{"compound": "hexagonal AsCsI2Sr2", "space_group": "P-6m2, No. 187", "method": "PBEsol", "second-order elastic constant C13 [GPa]": 12.48, "second-order elastic constant C33 [GPa]": 47.90, "second-order elastic constant C44 [GPa]": 14.54, "VRH Poisson's ratio": 0.264, "longitudinal sound speed in the polycrystalline material [km s⁻¹]": 3.000, "transverse wave speed cT in a polycrystalline solid [km s⁻¹]": 1.698}
{"compound": "Al3P2As", "space_group": "P3m1", "method": "r2SCAN+D3(BJ)", "second-order elastic constant C13 [GPa]": 44.68, "second-order elastic constant C33 [GPa]": 173.6, "second-order elastic constant C44 [GPa]": 43.58}
{"compound": "hexagonal C2GaNb", "space_group": "P6_3mc, No. 186", "method": "PBE", "second-order elastic constant C13 [GPa]": 85.64, "second-order elastic constant C33 [GPa]": 253.4, "second-order elastic constant C44 [GPa]": 38.11, "VRH Poisson's ratio": 0.332, "longitudinal sound speed in the polycrystalline material [km s⁻¹]": 6.400, "transverse wave speed cT in a polycrystalline solid [km s⁻¹]": 3.213}
{"compound": "B2NP", "space_group": "P-4m2", "method": "LDA", "second-order elastic constant C13 [GPa]": 124.0, "second-order elastic constant C33 [GPa]": 524.0, "second-order elastic constant C44 [GPa]": 258.1, "VRH Poisson's ratio": 0.148, "calculated Vickers hardness (empirical relation) [GPa]": 33.58, "longitudinal sound speed in the polycrystalline material [km s⁻¹]": 12.83}